First-principles data

crystal; space group; case; theory; remark; surface energy [J/m²]
(101) Fe₂Ir₃Zn surface; P4/mmm; thickness t = 10.4 Å; DFT (LDA); doubtful: it includes the strain energy of another functional's geometry; 3.29